Calculations on wurtzite ZnO (P63mc) (+3% biaxial strain in the (0001) plane, other dimensions held) with PET-MAD-S 1.6 (machine-learned potential) yield a total energy per atom referenced to zero strain of 21.31 meV/atom and an average in-plane stress (tensile positive) of 9.060 GPa.
Calculations on rhombohedral AlBiO$_{3}$ (R3m, no. 160) (-1.2% isotropic strain within the (0001) plane) with PBEsol yield a total energy per atom referenced to zero strain of 4.141 meV/atom and an average in-plane stress (tensile positive) of -4.883 GPa.